DFT results

compound & space group & system & functional & remark & surface formation energy [J m⁻²] \\
\hline
V2Sn & I4/mmm & (110) surface, 11.4 Å film & PET-OMat-S (machine-learned potential) & - & 1.30 \\
tetragonal PtAg3 & No. 139 & (100)-oriented surface, 4.0 Å thin film & PBEsol & - & 1.36 \\
Zr2Co2Al & P4/mbm & (100) surface, 13.7 Å film & PET-OMat-S (machine-learned potential) & - & 1.78 \\
orthorhombic TaNbGe & No. 62 & (001)-oriented surface, 12.7 Å thin film & r²SCAN+SOC & - & 2.34 \\
hexagonal Zr3MnAl3Si2 & No. 189 & (10-10)-oriented surface, 5.7 Å thin film & r²SCAN & - & 1.72 \\
hexagonal Zr2N2Te & No. 194 & (11-20)-oriented surface, 3.7 Å thin film & r²SCAN+SOC & doubtful: it includes the strain energy of another functional's geometry & 1.02 \\
trigonal Sr2Ca4La & No. 156 & (11-20)-oriented surface, 7.8 Å thin film & WC & doubtful: it includes the strain energy of another functional's geometry & 0.71 \\
tetragonal Co2PtNi & No. 139 & (100)-oriented surface, 5.4 Å thin film & r²SCAN & - & 2.32 \\
Ag7Cu & P4/mmm & (110) surface, 10.1 Å film & PET-OMAD-S (machine-learned potential) & - & 1.19 \\
monoclinic LaSeO3F & No. 11 & (010)-oriented surface, 3.7 Å thin film & SevenNet-0 (machine-learned potential) & - & 0.43 \\
CaPd2Zn2 & I4/mmm & (100) surface, 8.2 Å film & r²SCAN & - & 1.11 \\
rhombohedral HfZr2N & No. 166 & (11-20)-oriented surface, 6.4 Å thin film & HSE06 & doubtful: it includes the strain energy of another functional's geometry & 2.03 \\
orthorhombic BaNiGe & No. 62 & (100)-oriented surface, 11.7 Å thin film & PBEsol & - & 0.73 \\
matlockite-type BaFCl & - & (100)-oriented surface, 8.7 Å thin film & PBEsol & - & 0.44 \\
cubic Ca6Mg2O & No. 225 & (111)-oriented surface, 17.5 Å thin film & PBEsol & - & 0.65 \\
orthorhombic Ca2PdCuAl4 & No. 38 & (010)-oriented surface, 6.2 Å thin film & r²SCAN+SOC & doubtful: it includes the strain energy of another functional's geometry & 1.33 \\
rhombohedral HfTiNi2 & No. 166 & (11-20)-oriented surface, 8.3 Å thin film & r²SCAN & - & 2.06 \\
tetragonal KAuTe2 & No. 127 & (100)-oriented surface, 4.0 Å thin film & WC & doubtful: it includes the strain energy of another functional's geometry & 0.15 \\
rhombohedral BaRh2Sb & No. 166 & (11-20)-oriented surface, 6.7 Å thin film & r²SCAN & - & 1.00 \\
monoclinic Ni3Cu & No. 12 & (010)-oriented surface, 4.9 Å thin film & HISS & doubtful: it includes the strain energy of another functional's geometry & 1.72 \\
rhombohedral Y2Pd6B & No. 166 & (0001)-oriented surface, 18.5 Å thin film & HSE12s & doubtful: it includes the strain energy of another functional's geometry & 1.32 \\
hexagonal FeIrGa & No. 189 & (10-10)-oriented surface, 10.3 Å thin film & PET-OMat-S (machine-learned potential) & - & 1.72 \\
rhombohedral Hf3ZrCN2 & No. 160 & (11-20)-oriented surface, 8.0 Å thin film & PBEsol & - & 2.74 \\
Hg2ZnSeTe2 & Cm & (010) surface, 8.8 Å film & PBEsol & - & 0.21 \\
LaNiSiN & P4/nmm & (100) surface, 9.5 Å film & LDA & doubtful: it includes the strain energy of another functional's geometry & 1.79 \\
Ra2TeF2 & I4/mmm & (100) surface, 8.9 Å film & PBEsol & - & 0.69 \\
monoclinic Fe3Ni7 & No. 12 & (110)-oriented surface, 13.4 Å thin film & EAM (force field) & - & 2.05 \\
Ir3PtGa4 & P4/mmm & (110) surface, 4.1 Å film & MACE-MPA-0 (machine-learned potential) & - & 1.35 \\
tetragonal Ni8Te & No. 139 & (001)-oriented surface, 7.2 Å thin film & vdW-DF2 & doubtful: it includes the strain energy of another functional's geometry & 1.03 \\
orthorhombic AuIn & No. 63 & (001)-oriented surface, 10.7 Å thin film & PBEsol & - & 0.92 \\
monoclinic RbLiZnO2 & No. 12 & (100)-oriented surface, 14.3 Å thin film & HSE06 & - & 0.53 \\
hexagonal Sc3IrGa2Al3 & No. 189 & (10-10)-oriented surface, 11.5 Å thin film & PBEsol & - & 1.78 \\